| compound | symmetry | method | states at the Fermi level [per eV per atom] |
|---|---|---|---|
| orthorhombic VFeGe | Ima2 | r²SCAN | 0.62 |
| monoclinic RbRhNpS<sub>3</sub> | P2<sub>1</sub>/m | r2SCAN+rVV10 | 0.43 |
| tetragonal MgGa<sub>6</sub>Al | P4/mmm | r²SCAN | 0.33 |
| cubic RhCuZn<sub>2</sub> | Fm-3m | r²SCAN | 0.39 |
| orthorhombic Zr<sub>2</sub>Co | Cmcm | r²SCAN | 0.83 |
| tetragonal RbKFe<sub>2</sub>P<sub>2</sub> | P4mm | r2SCAN+rVV10 | 0.53 |
| Ti2WSn | P4/mmm | r²SCAN | 0.59 |
| tetragonal Sc<sub>3</sub>MgIn<sub>4</sub> | I4/mmm | r²SCAN | 0.47 |